Calculated properties

Calculations on tetragonal Mg6Ti8Nb4N17 in I4_1/a (no spin) with r²SCAN yield a mean atomic volume of 10 A^3/atom.